DFT results

Within transition-state theory on r2SCAN+rVV10, bis(cyclopentadienyl)ruthenium adsorbed on a full inhibitor layer of 3-hexyne (bound by hexyne → C6H9* + ½ H2; 3.2 per nm²), less one molecule per cell, on Ru (0001), bare (1.57 nm² cell, gas at 10 Pa) (remark: not checked against measurements; with estimated vibrations) is found to have a log10 of the equilibrium fractional coverage by the intact molecule, ignoring reactions (250 °C) of -7.5.

Within transition-state theory on r2SCAN+rVV10, MoCl5 adsorbed on a full inhibitor layer of butylphosphonic acid (bound by BuPO3H2 → PC4H10O3* + ½ H2; 5.9 per nm²), less one molecule per cell, on bare Mo(110) (1.54 nm² cell, gas at 10 Pa) (remark: not checked against measurements; each molecule is taken to wait as the bound ion; the adsorbed precursor is ionized, so this holds only at about one per cell; the reference layer relaxed to a lower form; with estimated vibrations) is found to have a log10 of the equilibrium fractional coverage by the intact molecule, ignoring reactions (400 °C) of 0.0.

3-hexyne adsorbed on a-HfO₂ with an OH site density of 6.7 sites/nm² (1.19 nm² cell, gas at 10 Pa) was studied in transition-state theory on optB88-vdW//r2SCAN+rVV10 (remark: not checked against measurements; one patch of a glass that a learned potential made), where its log10 of the equilibrium fractional coverage by the intact molecule, ignoring reactions (250 °C) equals -3.9.

Tetrakis(dimethylamido)zirconium adsorbed on a full inhibitor layer of bis(dimethylamino)dimethylsilane (bound by SiMe2(NMe2)2 + H* → SiC4H12N* + C2H7N; 2.1 per nm²) on a-SiO₂ with an OH site density of 4.1 sites/nm² (1.45 nm² cell, gas at 10 Pa) was studied in transition-state theory on r2SCAN+rVV10 (remark: not checked against measurements; one patch of a glass that a learned potential made; the slab has a lower form; with estimated vibrations), where its log10 of the equilibrium fractional coverage by the intact molecule, ignoring reactions (250 °C) equals -8.9.

Bis(diethylamino)silane adsorbed on a full inhibitor layer of aniline (bound by aniline → C6H6N* + ½ H2; 2.0 per nm²) on W (110), bare (1.48 nm² cell, gas at 10 Pa) was studied in transition-state theory on r2SCAN+rVV10 (remark: not checked against measurements; with estimated vibrations), where its log10 of the equilibrium fractional coverage by the intact molecule, ignoring reactions (250 °C) equals 0.0.

(cyclopentadienyl)tris(dimethylamido)hafnium adsorbed on a full inhibitor layer of benzotriazole (bound by benzotriazole + NH2* → C6H4N3* + NH3; 3.4 per nm²) on a-Si₃N₄ with 4.3 NH₂/nm² and 4.3 NH/nm² (1.16 nm² cell, gas at 10 Pa) was studied in transition-state theory on rev-vdW-DF2//r2SCAN+rVV10 (remark: not checked against measurements; one patch of a glass that a learned potential made; the slab has a lower form; with estimated vibrations), where its log10 of the equilibrium fractional coverage by the intact molecule, ignoring reactions (250 °C) equals -9.6.

Within transition-state theory on rev-vdW-DF2//r2SCAN+rVV10, butylphosphonic acid adsorbed on bare TiSi₂ (C54) (001) (1.57 nm² cell, gas at 10 Pa) (remark: not checked against measurements; the slab has a lower form) is found to have a log10 of the equilibrium fractional coverage by the intact molecule, ignoring reactions (250 °C) of 0.0.

Within transition-state theory on optB88-vdW//r2SCAN+rVV10, MoCl5 adsorbed on a full inhibitor layer of methanesulfonic acid (bound by MeSO3H + OH* → CH3SO3* + H2O; 3.6 per nm²) on a-Al₂O₃ with an OH site density of 7.2 sites/nm² (1.11 nm² cell, gas at 10 Pa) (remark: not checked against measurements; one patch of a glass that a learned potential made; the slab has a lower form; with estimated vibrations) is found to have a log10 of the equilibrium fractional coverage by the intact molecule, ignoring reactions (400 °C) of -7.4.

Within transition-state theory on ωB97M-V//r2SCAN+rVV10, MoO2Cl2 adsorbed on a full inhibitor layer of butanethiol (bound by BuSH + OH* → C4H9S* + H2O; 4.1 per nm²), less one molecule per cell, on amorphous WO₃ with 4.1 OH/nm² (model of the native oxide on W) (1.46 nm² cell, gas at 10 Pa) (remark: not checked against measurements; one patch of a glass that a learned potential made; with estimated vibrations) is found to have a log10 of the equilibrium fractional coverage by the intact molecule, ignoring reactions (400 °C) of -7.5.

Within transition-state theory on rev-vdW-DF2//r2SCAN+rVV10, (cyclopentadienyl)tris(dimethylamido)hafnium adsorbed on a full inhibitor layer of benzotriazole (bound by benzotriazole → C6H4N3* + ½ H2; 4.7 per nm²) on Cu (111), bare (1.48 nm² cell, gas at 10 Pa) (remark: not checked against measurements; with estimated vibrations) is found to have a log10 of the equilibrium fractional coverage by the intact molecule, ignoring reactions (250 °C) of -10.7.

Within transition-state theory on r2SCAN+rVV10, acetylacetone (enol) adsorbed on Pt (111), bare (1.07 nm² cell, gas at 10 Pa) (remark: its electronic state is in doubt) is found to have a log10 of the equilibrium fractional coverage by the intact molecule, ignoring reactions (250 °C) of -0.8.

Bis(ethylcyclopentadienyl)ruthenium adsorbed on a full inhibitor layer of bis(dimethylamino)dimethylsilane (bound by SiMe2(NMe2)2 + H* → SiC4H12N* + C2H7N; 2.3 per nm²), less one molecule per cell, on hydroxylated m-ZrO₂(-111) with 4.5 bridging OH/nm² (1.33 nm² cell, gas at 10 Pa) was studied in transition-state theory on HSE06-D3(BJ)//r2SCAN+rVV10 (remark: not checked against measurements; with estimated vibrations), where its log10 of the equilibrium fractional coverage by the intact molecule, ignoring reactions (250 °C) equals -2.2.

Within transition-state theory on optB88-vdW//r2SCAN+rVV10, H2 adsorbed on Cu2O(100) with 5.6 bridging OH per nm² (a model of copper's native oxide), carrying the product of O-H* + Ru(PhEt)(Et-chd) → O-Ru(PhEt)(Et-chd·H)* (1.43 nm² cell, gas at 10 Pa) (remark: not checked against measurements) is found to have a log10 of the equilibrium fractional coverage by the intact molecule, ignoring reactions (250 °C) of -6.8.

Within transition-state theory on rev-vdW-DF2//r2SCAN+rVV10, aniline adsorbed on H/Co(0001) (θ = 1 ML, fcc hollows) (0.84 nm² cell, gas at 10 Pa) (remark: not checked against measurements) is found to have a log10 of the equilibrium fractional coverage by the intact molecule, ignoring reactions (250 °C) of -7.2.

MoCl5 adsorbed on a full inhibitor layer of trimethoxy(propyl)silane (bound by Si(nPr)(OMe)3 + H* → SiC5H13O2* + CH4O; 1.8 per nm²) on TiN(111), with a full layer of O in the places of the next N, and H on one O in three (1.62 nm² cell, gas at 10 Pa) was studied in transition-state theory on rev-vdW-DF2//r2SCAN+rVV10 (remark: not checked against measurements; each molecule is taken to wait as the bound ion; the adsorbed precursor is ionized, so this holds only at about one per cell; with estimated vibrations), where its log10 of the equilibrium fractional coverage by the intact molecule, ignoring reactions (400 °C) equals -2.6.

MoOF4 adsorbed on a-TiO₂ with an OH site density of 4.1 sites/nm² (1.46 nm² cell, gas at 10 Pa) was studied in transition-state theory on HSE06-D3(BJ)//r2SCAN+rVV10 (remark: not checked against measurements; one patch of a glass that a learned potential made), where its log10 of the equilibrium fractional coverage by the intact molecule, ignoring reactions (250 °C) equals -1.8.